* hexagonal AlGaIn2O6 (space group No. 187), +2.4% equibiaxial strain in (0001): PET-OMAD-S (machine-learned potential) volume 11.6 Å³ per atom
* Ta3NbSb4O4 (space group P1): optPBE-vdW volume 18.4 Å³ per atom
* Mg2La2Ag3AuAl2 (space group C2): r2SCAN+SOC volume 22.4 Å³ per atom
* LaCo2Si (space group R-3m): MACE-MPA-0 (machine-learned potential) volume 17.7 Å³ per atom